First-principles data

Li₂SrTe₂ (P3̄m1) by hybrid DFT (HSE06) => net moment 0.0 μB per atom